Calculated properties

We ran PET-OMat-S (machine-learned potential) on Fe2ZnSn4 (R-3m, rhombohedral) (remark: not the ground state) and found that its bulk modulus B_0 is 44 GPa.

When Fe6RuGe (P4/mmm, tetragonal) is calculated with PET-OMat-S (machine-learned potential), the bulk modulus B_0 is 127 GPa.

When TiO2 (rutile, P42/mnm) is measured, the bulk modulus is 215.5 GPa (adiabatic, ultrasonic). When titanium(IV) oxide (Fd-3m, cubic) is calculated with MACE-MPA-0 (machine-learned potential), the bulk modulus B_0 is 80 GPa.

We ran hybrid DFT (HSE06) on Ca7Bi3O2 (I4/mmm) and found that its bulk modulus B_0 is 43 GPa.

We ran PET-OMat-S (machine-learned potential) on Hf3Co3Cu4 (P3m1, trigonal) and found that its bulk modulus B_0 is 112 GPa.

We ran DFT (PBEsol) on Ga2Se3S2 (Cm, monoclinic) and found that its bulk modulus B_0 is 26 GPa.

In the lab, CO2 (I, Pa-3) shows a bulk modulus of 6 GPa (high-pressure phase, zero-pressure value). When carbon dioxide (Pnma, orthorhombic) is calculated with r2SCAN+D3(BJ), the bulk modulus B_0 is 9 GPa.

When CsRb2ReO4 (I-42m, tetragonal) is calculated with MACE-MPA-0 (machine-learned potential), the bulk modulus B_0 is 32 GPa.